| Compound | Symmetry | Functional | Result |
|---|---|---|---|
| Co24Ni5 | I-43m, No. 217 | DFT-r2SCAN | formation energy per atom 0.06 eV/atom |
| CrTi3Sb2(PO4)6 | P1, No. 1 | DFT-HSE06 | calculated smallest direct gap 1.28 eV; calculated fundamental gap including spin–orbit effects 1.22 eV |